At the a mean-field microkinetic model on rev-vdW-DF2 (worse than guessing on published processes) level, thermal ALD of NiAl on Al/Ni-terminated NiAl(110) from Ni(CH2CHCH2)Cp, then AlCl3, then H2 (doses: 10 Pa for 2 s then 100 Pa for 10 s then 100 Pa for 10 s, with 5 s purges) (remark: this model missed its lab check; the model has no sink for the precursor's carbon, so any that stays limits growth; no growth of NiAl, with solid C favoured; that may be false, as this functional puts deposition too far uphill; not yet steady) shows a net Al growth per cycle (100 °C) of 0.00 atoms/nm², a net Ni growth per cycle (100 °C) of 0.037 atoms/nm², a net Al growth per cycle (200 °C) of 0.084 atoms/nm² and a net Ni growth per cycle (200 °C) of 0.14 atoms/nm². According to optB88-vdW//rev-vdW-DF2, the surface reaction MoOCl4* + H* ⟶ MoOCl3* + HCl* on the Mo(321) slab (remark: this method puts whole depositions too far uphill) has a reaction energy (each species adsorbed separately) of 1.17 eV. At the r2SCAN+rVV10 level, HfO2 (polar orthorhombic Pca2₁) doped with Ca on 3.12% of the cation sublattice and charge-balanced by vacancies on 1.56% of O sites ((111) film, -3% biaxial strain, one Hf31CaO63 SQS) shows a mean Born effective charge of Ca of 2.58 e, a mean Born effective charge of Hf of 5.17 e and a mean Born effective charge of O of -2.59 e. According to CCSD(T)//ωB97X-D3(BJ), the gas-phase DEA reaction NCl2 + e⁻ → NCl⁻ + Cl (remark: not checked against measurements) has a thermochemical threshold energy at 0 K of 1.22 eV. According to ωB97X-D3(BJ), gaseous Si2Cl6 (name: hexachlorodisilane (HCDS)) has a Hirshfeld charge on the central Si atom of 0.24 e, a Hirshfeld charge on the trichlorosilyl ligand of 0.00 e and a Hirshfeld charge on each lone Cl on the central Si of -0.08 e. At the rev-vdW-DF2 level, the band of the bend of H bonded to two Si (the lower in wavenumber of 2 such; one mode per cell) at the reacting site after the step Cl* + H* → HCl(g) (with both atoms from the first of two neighbouring top atoms that aren't dimerised (SiH-Cl and SiH-H); each site atom also has an outer H) on Si(001)-(2×1) surface terminated with hydrogen except at the reaction site (cell area 2.4 nm²) (remark: the product may have lower forms) shows a harmonic wavenumber of 558 cm-1. According to r2SCAN with HSE06 band edges + a hydrogenic model with r2SCAN's band mass, the point defect B_i in anatase (titanium(IV) oxide) (remark: a lower state may be missing; the host's gap is unsure) has a transition level above valence band (+3/+2) of 3.59 eV, a transition level below conduction band (+3/+2) of 0.04 eV, a transition level above valence band (+2/+1) of 3.62 eV, a transition level below conduction band (+2/+1) of 0.02 eV, a transition level above valence band (+1/0) of 3.63 eV and a transition level below conduction band (+1/0) of 0.00 eV. According to RPBE//PBE0-D3(BJ), the gas-phase reaction Ir(acac)(cod) → Ir(CH3)(cod) + CH3C(O)CHCO (acac: acetylacetonate, cod: 1,5-cyclooctadiene) (remark: not checked against measurements) has a reaction enthalpy at 298 K of 228.3 kJ/mol. According to B3LYP-D4/C-PCM with no outer waters, the Ge(C2H3O2)(OH)5²⁻ ion in water solution (octahedral, singlet, ligand bound by 1 carboxyl O; ligand, in any protonation state: acetate) has a O-H bond length of the most positive H of 0.968 Å, a zero-point energy of 307.9 kJ/mol and a coordination number of Ge of 6. According to r2SCAN with HSE06 band edges, Pd on Si's site in zinc-blende GeSi in F-43m (remark: a further charge may be stable) has a highest stable charge of 0.00 e and a lowest stable charge of -1 e. According to rev-vdW-DF2 on r2SCAN+rVV10 geometries, the reaction Si-CH3 + HF → Si-F + CH4 of one molecule with one Si-CH3 bond in organosilicate glass (SiCOH) with one methyl group to each Si (modelled as Si22C22O33H66) (at one 1.84 Å bond picked as typical, with the attacked Si bonded to 3 O and 1 C, and the leaving C to 3 H and 1 Si at angles of 109°, 111° and 113° to the bond) (remark: the same calculation in r2SCAN+rVV10 missed its lab check on reaction energies; the glass is a bond-switching model) has a reaction energy (from the free gas and the empty glass, with the by-product removed to the gas, negative if favourable) of -1.43 eV. At the DD-r2SCAN level, Sb_Ge–V_Ge in diamond-cubic germanium (net magnetization 1 μB (q = 0), 2 μB (q = -1)) (remark: the spin is unsure; depends on the cell's size; from an extrapolated curve; such barriers missed their lab check, and real ones can be far lower) shows a classical capture barrier from the configuration-coordinate curves (electron capture at charge 0) of 1.45 eV.